Computed values

Calculations on the (011) surface of CuMnCrO4 (Imma) (ending in Mn over Cu, from the bulk band edges) with r2SCAN yield an ionization potential (IP) of 2.75 eV.
Calculations on a (010)-oriented surface of monoclinic Cu1 P3 Si2 (Cc) (CuSiP₂-terminated, with Si₂P₂ beneath, from the bulk band edges) with r2SCAN yield an ionization potential (IP) of 4.90 eV.
With HSE06, we obtain for the (110) surface of MgNi2O4 (I41/a) (ending in half a plane of Mg over O, from the bulk band edges) an ionization potential (IP) of 6.21 eV.
Calculations on the (001) surface of Ge4SeS3 (Pm) (ending in Se over Ge, from the bulk band edges) with HSE06 yield an ionization potential (IP) of 4.95 eV.
With r2SCAN, we obtain for a (112)-oriented surface of tetragonal Ba1 Ce2 S5 Zn1 (I4/mcm) (terminated by a half-occupied layer of Zn₂S₂, with S beneath, from the bulk band edges) an ionization potential (IP) of 4.53 eV.
With r2SCAN+rVV10, we obtain for a (100)-oriented surface of orthorhombic Mg1 Se2 Zn1 (Pmc2₁) (MgSe-terminated, with ZnSe beneath, from the bulk band edges) an ionization potential (IP) of 5.97 eV.
With HSE06, we obtain for the (11-1) surface of ScGa3N4 (Cm) (ending in Ga2N2 over ScGaN2, from the bulk band edges) an ionization potential (IP) of 6.84 eV.
With r2SCAN, we obtain for a (001)-oriented surface of tetragonal Hf3 O8 Zr1 (I4̄2m) (terminated by 2 O, with 2 Hf beneath, from the bulk band edges) an ionization potential (IP) of 8.34 eV.
Calculations on a (101̄1)-oriented surface of rhombohedral Ba3 Lu4 O9 (R3) (terminated by 2 O, with Ba beneath, from the bulk band edges) with r2SCAN yield an ionization potential (IP) of 5.49 eV.
With r2SCAN, we obtain for a (103)-oriented surface of tetragonal Ca2 O1 P2 Sr2 (I4/mmm) (terminated by a half-occupied layer of Sr₂Ca, with P beneath, from the bulk band edges) an ionization potential (IP) of 1.99 eV.
Calculations on a (101̄)-oriented surface of monoclinic F4 H1 K1 O1 Te1 (P2₁) (terminated by a half-occupied layer of F, with a half-occupied layer of F and Te beneath, from the bulk band edges) with HSE06 yield an ionization potential (IP) of 8.44 eV.
With HSE06, we obtain for a (100)-oriented surface of alpha-copper(II) iodate (O-terminated, with O and O beneath, from the bulk band edges) an ionization potential (IP) of 8.22 eV.
With r2SCAN+rVV10, we obtain for a (001)-oriented surface of monoclinic Nb2 Si1 Te4 (P2₁/c) (terminated by 2 Te, with Nb₂Si beneath, from the bulk band edges) an ionization potential (IP) of 4.49 eV.
Calculations on the (20-1) surface of Cu2Al2Te3Se (C2) (ending in Te over Al, from the bulk band edges) with HSE06 yield an ionization potential (IP) of 5.44 eV.
With r2SCAN+rVV10, we obtain for the (0001) surface of InGeTe3 (R-3) (ending in 3 Te over Ge, from the bulk band edges) an ionization potential (IP) of 5.48 eV.
Calculations on a (001)-oriented surface of orthorhombic Cs₂WO₄ (cesium tungstate) (Pnma) (O-terminated, with CsWO beneath, from the bulk band edges) with r2SCAN yield an ionization potential (IP) of 7.06 eV.